{"formula": "triclinic Ag₃Ga₂InSeS₅", "sg": "P1", "xc": "r2SCAN", "orientationally averaged effective hole mass (harmonic average) [mₑ]": 0.447}